Simulation summary

vdW-DF2 predicts that HfI4 adsorbed on bare θ-TaN(0001), ending in Ta (coverage 1.12 per nm², intact) (remark: partly dissociated, with a bond stretched by over 18%; the surface is metastable, as it has a lower form) has a shortest bond from adsorbate Hf to surface Ta of 2.85 Å.